r²SCAN+rVV10 predicts that the ligand transfer F* + TiCl4 → Cl* + TiFCl3, which hands Cl to a top Al atom (originally bonded to 3 O and 3 F; already with 2 Cl in place of as many F) on fluorinated alpha-Al2O3(0001), 15.3 F/nm² (cell area 1.37 nm²) has a zero-point energy contribution to the adsorption energy prior to reaction of 0.01 eV. r²SCAN+rVV10 gives the reaction O-H* + SiH2(NMe2)2 → O-SiH2(NMe2)* + HNMe2 (first ligand exchange) on α-cristobalite SiO2(101) with a single-silanol density of 4.9 nm⁻² (simulation cell of area 1.63 nm²) a zero-point vibrational energy (ZPVE) correction to the adsorption energy prior to reaction of 0.00 eV. r²SCAN+rVV10 gives the reaction SnH4(g) → SnH3* + H* (dissociative adsorption) at the two atoms of the upper terrace's last dimer (bare Si and bare Si) on otherwise H-covered Si(001)-2×1 with rebonded SB steps (4.73 nm² cell) a ZPE contribution to the adsorption energy of the precursor state before reaction of 0.03 eV and a ZPE contribution to the overall reaction energy, from the separated reactants to the product of 0.07 eV.